formula; system; functional; result
gaseous SnH2(OH)⁺; singlet, cation of: dihydrido(hydroxo)tin; ωB97X-D3(BJ); "Sn–H interatomic distance (central atom to ligand) 1.669 Å; Sn–O interatomic distance 1.889 Å; hydrogen–tin–hydrogen angle 132 °; minimum H-Sn-O angle 110 °; widest angle at tin between Sn–H and Sn–O bonds 118 °"
gaseous SnH3(tBu); -; PBE0-D3(BJ); "Sn-H bond length (central atom to ligand) 1.714 Å; Sn-C bond length (central atom to ligand) 2.176 Å; IAO partial charge of the central Sn atom 0.65 e; Q_Bader of the central Sn 1.40 e"
gaseous SnH(OMe)2⁻; singlet, anion of: hydridodimethoxotin; ωB97X-D3(BJ); "Sn–H interatomic distance (central atom to ligand) 1.826 Å; Sn–O interatomic distance (central atom to ligand) 2.063 Å; minimum H-Sn-O angle 91 °; widest angle at tin between Sn–H and Sn–O bonds 92 °; oxygen–tin–oxygen angle 99 °"
gaseous SnH(OH)3⁻; doublet, anion of: hydridotrihydroxotin; ωB97X-D3(BJ); "Sn–H interatomic distance (central atom to ligand) 1.822 Å; min. Sn-O distance (centre to ligand) 2.020 Å; longest center-to-ligand Sn–O distance 2.128 Å; minimum H-Sn-O angle 94 °; widest angle at tin between Sn–H and Sn–O bonds 177 °; smallest O–Sn–O bond angle 88 °"